Computed values

[r2SCAN on r2SCAN+rVV10 geometries] uncovered (110) face of molybdenum, surface Mo atom (bonded to 10 Mo, and to S of the adsorbate; level with the adsorbate-free surface's top heavy atom) beside intact adsorbed COS, areal coverage of 0.89 per square nanometer (remark: partly dissociated, with a bond stretched by over 18%; at best metastable, as a reacted form is lower): Bader charge of Mo (ground state) = 0.21 e, Bader charge of Mo (with the core hole, counting its charge) = -0.24 e